Task: estimate the TASK result for AuC4CuRb2 (space group P4/mmm) (SL with (m, n) = (1, 1)).
Answer: median photon energy of the optical transitions 5.821 eV

Task: estimate the r²SCAN result for AlGaInN4Sc (space group Pm) (SL with (m, n) = (1, 1)).
Answer: median photon energy of the optical transitions 6.765 eV

Q: What does HSE give for LuKF4 (space group P4/mmm)?
A: The median photon energy of the optical transitions is 15.77 eV.

Q: What does DSH give for Ga2O8PV (space group P-4) (SL with (m, n) = (1, 1))?
A: The median photon energy of the optical transitions is 14.10 eV.

Task: estimate the r²SCAN result for T-O4TaY.
Answer: median photon energy of the optical transitions 9.259 eV

Task: estimate the GGA-PBEsol result for PbSe2 (space group Pnnm).
Answer: median photon energy of the optical transitions 2.043 eV

Task: estimate the RS-DDH result for CaMgPN3 (space group Cm) (1 + 1 superlattice).
Answer: median photon energy of the optical transitions 10.21 eV

Q: What does GGA-PBEsol give for C2CuRb (space group P42/mmc)?
A: The median photon energy of the optical transitions is 4.246 eV.

Q: What does DFT-LDA give for PbSSe (space group P21212) (SL with (m, n) = (2, 2))?
A: The median photon energy of the optical transitions is 2.666 eV.

Task: estimate the MS0 result for K2NbO6Ta (space group R3m) (SL with (m, n) = (1, 1)).
Answer: median photon energy of the optical transitions 6.681 eV

Task: estimate the GGA-PBEsol result for tetragonal scheelite BiO4V.
Answer: median photon energy of the optical transitions 5.378 eV

Task: estimate the HSE result for CuHg2BS4 (space group I-4).
Answer: median photon energy of the optical transitions 5.318 eV

Q: What does r²SCAN give for AlGaS2Te (space group Imm2) (SL with (m, n) = (1, 1))?
A: The median photon energy of the optical transitions is 5.945 eV.

Task: estimate the mBJ result for antifluorite CMg2.
Answer: median photon energy of the optical transitions 5.150 eV

Q: What does r²SCAN give for ZrCuSiAs-type AsLaOZn (space group P4/nmm)?
A: The median photon energy of the optical transitions is 4.316 eV.

Task: estimate the r2SCANh result for AlGaN4Sc2 (space group Pm) (SL with (m, n) = (3, 3)).
Answer: median photon energy of the optical transitions 7.398 eV

Q: What does r²SCAN give for Ba2Br2CNP (space group Cm)?
A: The median photon energy of the optical transitions is 7.147 eV.

Task: estimate the r²SCAN result for α-PbO2-type O2Sn (space group Pbcn).
Answer: median photon energy of the optical transitions 9.633 eV

Q: What does HSE give for HfTiGe2O8 (space group I-4) (1 + 1 superlattice)?
A: The median photon energy of the optical transitions is 9.638 eV.

Q: What does SCAN give for rutile GeO2?
A: The median photon energy of the optical transitions is 11.23 eV.

Q: What does HSE06+BSE give for rhombohedral perovskite KNbO3?
A: The median photon energy of the optical transitions is 7.064 eV.

Task: estimate the HSE06+BSE result for TlAgSe (space group P4/nmm).
Answer: median photon energy of the optical transitions 3.002 eV

Q: What does sX-LDA give for AlAs (space group P42/mnm)?
A: The median photon energy of the optical transitions is 4.825 eV.

Q: What does r²SCAN give for KO (space group Cmce)?
A: The median photon energy of the optical transitions is 10.05 eV.

Q: What does DD-RSH-CAM give for InK2O4Sc (space group P-6m2) (SL with (m, n) = (2, 2))?
A: The median photon energy of the optical transitions is 11.34 eV.

Q: What does evGW@r2SCAN give for Mg3ZnSe2S2 (space group Pm) (2 + 2 superlattice)?
A: The median photon energy of the optical transitions is 8.611 eV.

Task: estimate the HSE result for GaInPSb (space group P2221).
Answer: median photon energy of the optical transitions 4.044 eV

Q: What does r²SCAN give for BaO6PbTi2 (space group P4mm) (SL with (m, n) = (1, 1))?
A: The median photon energy of the optical transitions is 6.362 eV.

Q: What does MS2 give for delafossite AlCuO2 (space group R-3m)?
A: The median photon energy of the optical transitions is 4.373 eV.

Task: estimate the HSE result for CaBi2O4 (space group C2/m).
Answer: median photon energy of the optical transitions 7.296 eV

Q: What does HSE give for Y2TaNbO8 (space group P2/c) (2 + 2 superlattice)?
A: The median photon energy of the optical transitions is 10.15 eV.

Q: What does mBJ give for ordered Sn0.5Ge0.5O2 (space group Cmmm)?
A: The median photon energy of the optical transitions is 11.58 eV.